Calculated properties

Crystal & System & Functional & Remark & Result \\
\hline
OH-terminated amorphous SiO$_2$ (4.1 OH nm⁻²) & Si atom (in C4H13N2Si; bonded to H and 2 N, and to O of the surface) of the adsorbed product of the step O-H* + SiH(NMe2)3 → O-SiH(NMe2)2* + HNMe2, 0.69 nm⁻² coverage & r2SCAN on r2SCAN+rVV10 geometries & one small patch, and a learned potential made the glass; the surface is metastable, as it has a lower form; the product may have lower forms & net Bader charge of the silicon atom in the ground state 3.00 e; net Bader charge of the core-ionized silicon atom, core-hole charge included 2.83 e; extra electrons in the adsorbate's Bader volumes with the core hole relative to the ground state (overestimate of charge transfer) 0.22 \\
InGaZnO$_4$ (amorphous, low density, 5.53 g/cm³) & O atom (bonded to 1 In and 2 Zn at 1.91 to 2.05 Å), quenched structure 3, no defects & r2SCAN with semicore states & such values missed their lab check; a learned potential made the glass & ¹⁷O NMR quadrupolar coupling parameter C_Q 5.04 MHz \\